- V_O defect in the interface region of GeO2 on Ge(001), 1.9 Å into the amorphous GeO2 from interface 1, total charge 0, reaction: Ge-Ge + H2O → Ge-OH + H-Ge: DFT (r2SCAN) (remark: one path at one site in one model; may include a change elsewhere in the stack; the products have a lower arrangement; not checked against measurements) FS energy referenced to the separated reactants, neutral site and gas-phase H2O 0.31 eV
- Al4Sb3As (space group P-43m), point defect Ru_Al, alloy with ordered site occupancies: G0W0 from r2SCAN + r2SCAN+rVV10 relaxation energies (remark: spin-orbit coupling matters here, and is left out; less sure for a partly filled d or f shell; not converged with the cell's size; not checked against measurements) (0/1+) level relative to the valence band maximum 0.67 eV, (1-/0) level relative to the valence band maximum 1.28 eV
- hafnium zirconium oxide (HfZrO4) (space group Pc), F_O-Y_Hf, polar orthorhombic phase, Hf and Zr in alternate (001) planes, charge -1, spin 1/2, on the O site with 1 Hf and 2 Zr at a mean 2.11 Å, about C1 symmetry, nucleus: Zr with 7 O at 2.07 to 2.21 Å, 3.31 Å from the atom with the most spin: DD-PBE0 on HSE06 geometries (remark: this charge is never the stable one) net unpaired spin inside the atomic Voronoi polyhedron 0.103 electrons
- monoclinic ZrO2 (space group P21/c), Al on Zr's site next to La on Zr's site, charge -1, spin 1/2, about C1 symmetry, nucleus: Al with 6 O at 1.86 to 2.16 Å, part of the defect, 1.88 Å from the atom with the most spin: r2SCAN on HSE06 geometries (remark: this charge is never the stable one; the isotropic part lacks core polarization) a_iso(²⁷Al) -12.6 MHz, b(²⁷Al) = (A∥ − A_iso)/2 0.77 MHz